We ran r²SCAN on Sr2YNbO6 (P21/c) and found that its bulk modulus is 147 GPa.
We ran r²SCAN on HgNi2Se3 (P-3m1) and found that its bulk modulus is 58 GPa.
We ran r²SCAN on Zr2Nb2C3 (C2/m) and found that its bulk modulus is 206 GPa.
When AlTi6Si (P-6m2, #187) is calculated with r²SCAN, the bulk modulus is 130 GPa.
When Ni2Mn (Immm, #71) is calculated with r²SCAN, the bulk modulus is 166 GPa.
We ran r²SCAN on Hf2Te (P6_3/mmc, #194) and found that its bulk modulus is 106 GPa.
When NiB4 (R-3m, #166) is calculated with r²SCAN, the bulk modulus is 258 GPa.
When SrS3 (Pc) is calculated with r²SCAN, the bulk modulus is 35 GPa.
When IrRh3 (I4/mmm, #139) is calculated with r²SCAN, the bulk modulus is 308 GPa.
We ran r²SCAN on Co3MnGe2 (P-3m1, #164) and found that its bulk modulus is 193 GPa.
We ran r²SCAN on In2CdGeN4 (Pmn2_1, #31) and found that its bulk modulus is 150 GPa.
When ScCuSe2 (C2/m, #12) is calculated with r²SCAN, the bulk modulus is 62 GPa.
We ran r²SCAN on InTi6Sb (Amm2, #38) and found that its bulk modulus is 114 GPa.
When In3La9O2 (P-3m1, #164) is calculated with r²SCAN, the bulk modulus is 51 GPa.
When calcium scandate (CaSc2O4) (Pnma, #62) is calculated with r²SCAN, the bulk modulus is 158 GPa.
We ran r²SCAN on Nb3Te (Pm-3n, #223) and found that its bulk modulus is 176 GPa.
We ran r²SCAN on Sn2Ca6O (Fm-3m, #225) and found that its bulk modulus is 44 GPa.
When MnP-type nickel germanide is calculated with r²SCAN, the bulk modulus is 149 GPa.
We ran r²SCAN on InLaO (P4/nmm, #129) and found that its bulk modulus is 57 GPa.
When Ni4Fe5 (I4/mmm, #139) is calculated with r²SCAN, the bulk modulus is 189 GPa.
When scandium tellurate (Sc2TeO6) (P321, #150) is calculated with r²SCAN, the bulk modulus is 168 GPa.
We ran r²SCAN+rVV10 on MgZn2S3 (Cmc21) and found that its bulk modulus is 73 GPa.
We ran r²SCAN on AlZnAsS (Pmn2_1, #31) and found that its bulk modulus is 74 GPa.
We ran r²SCAN on Ti2EuSb2O (P4/mmm, #123) and found that its bulk modulus is 71 GPa.
We ran r²SCAN on ZnIn2GeN4 (I-42m) and found that its bulk modulus is 158 GPa.
When Ag4Cd3Sn (Pmma) is calculated with r²SCAN, the bulk modulus is 77 GPa.
We ran r²SCAN on Zr3C2Sb (P6_3/mmc, #194) and found that its bulk modulus is 163 GPa.
We ran r²SCAN on Fe5SiB2 (I4/mcm, #140) and found that its bulk modulus is 205 GPa.
We ran r²SCAN on Au6LaSr2 (P6/mmm, #191) and found that its bulk modulus is 67 GPa.
We ran r²SCAN on MoHfP (P-62m, #189) and found that its bulk modulus is 216 GPa.
When CaBa2P2 (P2_1/c, #14) is calculated with r²SCAN+rVV10, the bulk modulus is 36 GPa.
When Pd4La2Ge3As (P4mm, #99) is calculated with r²SCAN, the bulk modulus is 113 GPa.